DFT results

[hybrid DFT (HSE06)] MgZrAl, (10-10) film, about 14 Å thick (on the ordered crystal's own axes), with In for the outermost Al: theoretical band gap = 0.00 eV
[hybrid DFT (HSE06)] BaMoSbO₆ (P312, trigonal) (remark: doubtful: the cell's symmetry or starting geometry may have kept it from a lower structure): theoretical band gap = 0.00 eV
[PBEsol+D3] Ba₂AuSb, film, in (110) orientation,, ~12 Å thick, indexed on the ordered crystal's axes: theoretical band gap = 0.41 eV
[MS-B86bl] WFe₂Al (P4/mmm, tetragonal): theoretical band gap = 0.00 eV